First-principles data

Calculations on AlSrGeF (P3m1) with DFT-HSE06 yield a computed band gap Eg of 1.12 eV.